Computed values

orthorhombic PdGeS3 in Cmc2_1, 2D sheet, 3 layers | r2SCAN+rVV10 (remark: doubtful: the cell may not be fully relaxed) | electron affinity: 4.8 eV
monoclinic ordered BiSbSe1.5Te1.5 in P2/m | HSE06+D3 | length of lattice vector a: 7.231 Å | lattice parameter b: 4.186 Å | cell parameter along the c axis: 10.39 Å | density ρ: 6.933 g cm⁻³ | avg. NN distance rNN: 2.900 Å | conventional unit-cell parameter β: 102.6 deg
orthorhombic FeCoSi in Pnma | vdW-DF-cx | DOS near EF (about ±0.4 eV): 0.995 states/eV per atom | spin polarization near the Fermi level: -40.74 % | largest single-site spin moment (m_max): 1.944 Bohr magnetons
hexagonal Co4NiCu in P-6 | DFT-PBEsol | DOS near EF (about ±0.4 eV): 1.028 states/eV per atom | spin polarization near the Fermi level: -65.80 % | largest single-site spin moment (m_max): 1.675 Bohr magnetons
trigonal ordered Mg0.5Zn0.5Se in P3m1, neutral Zn vacancy (site 2 of 3), 36-atom cell | DFT-PBEsol | calculated widest DOS gap near the Fermi level EF: 1.378 eV | calculated energy of the lowest unoccupied state relative to the highest occupied state: 0.000 eV
RuIr8, slab cut parallel to the (110) plane, about 12 Å thick ({100} on the underlying cubic axes), with Ni for the outermost Ir | DFT-PBEsol | work function Φ: 4.8 eV
monoclinic Sn2Si6C5Ge3 in Pm, neutral Ge vacancy (site 3 of 3), 32-atom cell | DFT-r2SCAN | DOS near EF (about ±0.4 eV): 0.142 states/eV per atom
TaRu2 in Fd-3m | DFT-r2SCAN | DOS near EF (about ±0.4 eV): 1.107 states/eV per atom
rhombohedral HgAsP in R3m, (11-20) slab, 8.7 Å film | HISS+SOC | calculated minimum direct band gap: 0.368 eV
K2MnF6 in Fm-3m | DFT-r2SCAN | calculated widest DOS gap near the Fermi level EF: 3.678 eV | calculated energy of the lowest unoccupied state relative to the highest occupied state: 3.678 eV
trigonal Ru4Rh in P-3m1, (0001) slab, 21.3 Å film | DFT-HSE06 (remark: doubtful: it includes the strain energy of another functional's geometry) | surface energy: 2.1 J/m2
NiB in Cmcm, O substituting for B, 25% O | DFT-r2SCAN | DOS near EF (about ±0.4 eV): 0.469 states/eV per atom
CdO in Pm-3n, (110) surface, 8.8 Å film | LAK | ionization potential: 5.8 eV
triclinic SiO2 in P1 | DFT-HSE06 | formation energy from the elements: -2.9 eV atom⁻¹; vs experiment: SiO2 (phase not stated): formation enthalpy = -908.3 kJ/mol (298 K)
AgCuO2 in P21/c, (010) surface, 6.5 Å film | DFT (LDA) | electron affinity: 5.5 eV
trigonal Sr9Sn3O2 in P-3m1 | DFT-HSE06 | calculated widest DOS gap near the Fermi level EF: 0.341 eV | calculated energy of the lowest unoccupied state relative to the highest occupied state: 0.341 eV